formula & space group & method & remark & excess enthalpy over a mechanical mixture of P-3m1 FrAg3S2 and P-3m1 FrAu3S2 [meV per atom] \\
\hline
Fr2AgAu5S4 & No. 2 & r²SCAN & doubtful: the cell and its end members may not have kept one structure & -5.430 \\